DFT results

At the HSE06 with spin–orbit coupling level, Cd0.375Mg0.625Te/Hg0.625Mg0.375Te on CdTe(001) shows a conduction band offset of Hg0.625Mg0.375Te with respect to Cd0.375Mg0.625Te of -0.971 eV, a valence band offset of Cd0.375Mg0.625Te with respect to Hg0.625Mg0.375Te of -0.480 eV, a theoretical bandgap of Cd0.375Mg0.625Te of 2.219 eV and a theoretical bandgap of Hg0.625Mg0.375Te of 0.767 eV.
At the HSE06 with spin–orbit coupling level, In0.625Al0.3125Ga0.0625P/GaAs on GaAs(110) shows a conduction band offset of GaAs with respect to In0.625Al0.3125Ga0.0625P of -0.202 eV, a valence band offset of In0.625Al0.3125Ga0.0625P with respect to GaAs of -0.559 eV, a theoretical bandgap of In0.625Al0.3125Ga0.0625P of 2.065 eV and a theoretical bandgap of GaAs of 1.304 eV.
According to HSE06 with spin–orbit coupling, gallium arsenide/In0.25Al0.0625Ga0.6875As, strained to GaAs (001) has a conduction band offset of In0.25Al0.0625Ga0.6875As with respect to GaAs of -0.179 eV, a valence band offset of GaAs with respect to In0.25Al0.0625Ga0.6875As of -0.070 eV, a theoretical bandgap of GaAs of 1.304 eV and a theoretical bandgap of In0.25Al0.0625Ga0.6875As of 1.055 eV.
According to HSE06 with spin–orbit coupling, In0.6875Al0.3125P0.8125Sb0.1875/Al0.625Ga0.375As0.5Sb0.5, strained to InP (110) has a conduction band offset of Al0.625Ga0.375As0.5Sb0.5 with respect to In0.6875Al0.3125P0.8125Sb0.1875 of 0.403 eV, a valence band offset of In0.6875Al0.3125P0.8125Sb0.1875 with respect to Al0.625Ga0.375As0.5Sb0.5 of -0.351 eV, a theoretical bandgap of In0.6875Al0.3125P0.8125Sb0.1875 of 1.472 eV and a theoretical bandgap of Al0.625Ga0.375As0.5Sb0.5 of 1.524 eV.
At the HSE06 with spin–orbit coupling level, In0.1875Al0.1875Ga0.625Sb/AlSb on InAs(001) shows a conduction band offset of AlSb with respect to In0.1875Al0.1875Ga0.625Sb of 0.274 eV, a valence band offset of In0.1875Al0.1875Ga0.625Sb with respect to AlSb of 0.425 eV, a theoretical bandgap of In0.1875Al0.1875Ga0.625Sb of 0.720 eV and a theoretical bandgap of AlSb of 1.419 eV.
At the HSE06 with spin–orbit coupling level, ZnMgS (56.25% Zn)/ZnMgS (75% Zn), strained to Zn0.5625Mg0.4375S (001) shows a conduction band offset of Zn0.75Mg0.25S with respect to Zn0.5625Mg0.4375S of -0.082 eV, a valence band offset of Zn0.5625Mg0.4375S with respect to Zn0.75Mg0.25S of -0.188 eV, a theoretical bandgap of Zn0.5625Mg0.4375S of 3.785 eV and a theoretical bandgap of Zn0.75Mg0.25S of 3.514 eV.
At the a dielectric-dependent hybrid with spin–orbit coupling level, β-Al0.75In0.25GaO3/β-(Al0.625Ga0.375)2O3, strained to β-Ga2O3 (010) shows a conduction band offset of β-(Al0.625Ga0.375)2O3 with respect to β-Al0.75In0.25GaO3 of 0.772 eV, a theoretical bandgap of β-Al0.75In0.25GaO3 of 5.541 eV and a theoretical bandgap of β-(Al0.625Ga0.375)2O3 of 6.367 eV.
At the a dielectric-dependent hybrid with spin–orbit coupling level, Ba0.5Sr0.5TiO3/strontium stannate, strained to SrSnO3 (001) (remark: this method failed a lab check: barrier for electrons) shows a conduction band offset of SrSnO3 with respect to Ba0.5Sr0.5TiO3 of 0.106 eV.